First-principles data

When a surface Ti atom (bonded to 8 Si, and to S of the adsorbate; level with the adsorbate-free surface's top heavy atom) beside intact adsorbed MeSH on bare (001) surface of C54-TiSi2 (θ = 0.64 nm⁻²) is calculated with PBEsol ΔSCF on r2SCAN+rVV10 geometries (remark: its lab check passed, but had no case like this; the thin slab distorts; the surface is metastable, as it has a lower form; its calibration, in a metal, may not carry over), the core-level Ti 2p3/2 binding energy (from the Fermi level, calibrated to one measured line) is 453.83 eV.